| formula | symmetry | theory | result |
|---|---|---|---|
| C$_{9}$H$_{10}$ClNO$_{5}$S | P-1 | r²SCAN+rVV10 | n(C 2p) per atom summed over filled states 2.7; centroid of the occupied C 2p PDOS (E$_{VBM}$ = 0) -4.97 eV; n(H 1s) per atom summed over filled states 0.6; centroid of the occupied H 1s PDOS (E$_{VBM}$ = 0) -5.47 eV; n(O 2p) per atom summed over filled states 4.6; centroid of the occupied O 2p PDOS (E$_{VBM}$ = 0) -3.57 eV |
| Fe1 Ge2 Y2 | C2/m | r²SCAN | n(Y 4d) per atom summed over filled states 2.1; mean energy of the filled yttrium 4d states measured from the Fermi level -2.25 eV; n(Fe 3d) per atom summed over filled states 6.7; mean energy of the filled iron 3d states measured from the Fermi level -2.59 eV; n(Ge 4s) per atom summed over filled states 1.4; mean energy of the filled germanium 4s states measured from the Fermi level -8.92 eV |
| Ba4 Sr5 | P6$_{3}$/mcm | r²SCAN | n(Ba 5p) per atom summed over filled states 6.0; mean energy of the filled barium 5p states measured from the Fermi level -14.71 eV |
| F6 Li1 Nb1 Rb1 | P-31c | r²SCAN | n(Rb 4p) per atom summed over filled states 6.0; centroid of the occupied Rb 4p PDOS (E$_{VBM}$ = 0) -11.40 eV; n(Nb 4d) per atom summed over filled states 2.5; centroid of the occupied Nb 4d PDOS (E$_{VBM}$ = 0) -5.71 eV; n(F 2p) per atom summed over filled states 5.6; centroid of the occupied F 2p PDOS (E$_{VBM}$ = 0) -6.53 eV |
| Ba3 Mg1 O9 Rh2 | P6$_{3}$/mmc | r²SCAN | n(Ba 5p) per atom summed over filled states 5.9; mean energy of the filled barium 5p states measured from the Fermi level -11.36 eV; n(Rh 4d) per atom summed over filled states 6.7; mean energy of the filled rhodium 4d states measured from the Fermi level -4.44 eV; n(O 2p) per atom summed over filled states 5.1; mean energy of the filled oxygen 2p states measured from the Fermi level -3.04 eV |
| PbTeS3 | Pnma | r²SCAN+rVV10 | n(Pb 6s) per atom summed over filled states 1.9; centroid of the occupied Pb 6s PDOS (E$_{VBM}$ = 0) -7.07 eV; n(Pb 6p) per atom summed over filled states 1.5; n(Te 5s) per atom summed over filled states 1.9; centroid of the occupied Te 5s PDOS (E$_{VBM}$ = 0) -11.35 eV; n(Te 5p) per atom summed over filled states 3.0 |
| Ca1 In4 La1 Rh2 | Amm2 | r²SCAN | n(La 5d) per atom summed over filled states 2.2; mean energy of the filled lanthanum 5d states measured from the Fermi level -2.63 eV; n(La 4f) per atom summed over filled states 0.2; mean energy of the filled lanthanum 4f states measured from the Fermi level -1.72 eV; n(Rh 4d) per atom summed over filled states 8.5; mean energy of the filled rhodium 4d states measured from the Fermi level -2.22 eV |
| La4FeAg | C2/c | r²SCAN | n(Ag 4d) per atom summed over filled states 9.7; mean energy of the filled silver 4d states measured from the Fermi level -5.07 eV |
| Mn1 Pd2 Te3 | P2$_{1}$/m | r²SCAN+rVV10 | n(Mn 3d) per atom summed over filled states 5.5; mean energy of the filled manganese 3d states measured from the Fermi level -3.26 eV; n(Pd 4d) per atom summed over filled states 9.3; mean energy of the filled palladium 4d states measured from the Fermi level -3.36 eV; n(Te 5s) per atom summed over filled states 1.9; mean energy of the filled tellurium 5s states measured from the Fermi level -11.53 eV |
| Cr2 Cs1 Fe1 O8 | P-3 | r²SCAN+U | n(O 2p) per atom summed over filled states 4.7; centroid of the occupied O 2p PDOS (E$_{VBM}$ = 0) -2.14 eV |
| Ca2Pt4Ga3Si | P-4m2 | r²SCAN | n(Si 3p) per atom summed over filled states 2.9; mean energy of the filled silicon 3p states measured from the Fermi level -3.92 eV |
| Nb2 Sn1 Ta1 | P4$_{2}$/mmc | r²SCAN | n(Ta 5d) per atom summed over filled states 4.0; mean energy of the filled tantalum 5d states measured from the Fermi level -1.84 eV; n(Nb 4d) per atom summed over filled states 4.3; mean energy of the filled niobium 4d states measured from the Fermi level -1.82 eV; n(Sn 5s) per atom summed over filled states 1.2; mean energy of the filled tin 5s states measured from the Fermi level -8.42 eV |